{"formula": "amorphous In-Ga oxide (In:Ga = 2:1)", "case": "O atom (bonded to 5 In at 2.23 to 2.39 Å), defect-free, quenched sample 2", "xc": "HSE06 on r²SCAN geometries", "remark": "such values missed their lab check; a learned potential made the glass", "¹⁷O NMR quadrupolar coupling parameter C_Q [MHz]": -2.41}
{"formula": "wurtzite zinc(II) oxide", "case": "H–H complex (H(i)–H(i)), charge 0, C3v symmetry, local vibrational mode: the 2nd highest of 3, mainly a rattling of the whole H2 molecule, 2-fold degenerate", "xc": "r2SCAN", "fractional contribution of one of the defect's two hydrogen atoms to the kinetic energy of the mode": 0.76, "E_kin(atom)/E_kin(mode) for the other of the two H atoms in the defect": 0.19}
{"formula": "clean Ru(0001)", "case": "reaction [C4H9S]* + AlMe2(OiPr) → Me* + [C4H9S]AlMe(OiPr)* (AlMe2(OiPr) = isopropoxodimethylaluminium) at a full inhibitor layer of butanethiol (bound by BuSH → C4H9S* + ½ H2; 5.7 per nm²), less one molecule per cell,, 1.57 nm² supercell, gas pressure 10 Pa", "xc": "transition-state theory on r²SCAN+rVV10", "remark": "not checked against measurements; from a constrained structure, not a true saddle; the top may be a constrained point on the way into the layer; with estimated vibrations", "base-10 logarithm of the Arrhenius A factor for reaction from the adsorbed precursor state in s⁻¹ at 250 °C": 11.4, "log10 of the rate constant from the adsorbed state in s⁻¹ at 250 °C": 11.1}
{"formula": "the gas-phase dissociative electron attachment e⁻ + BeBr2 → BeBr⁻ + Br", "xc": "ωB97M-V//ωB97X-D3(BJ)", "remark": "not checked against measurements", "0 K thermochemical threshold energy [eV]": 3.52}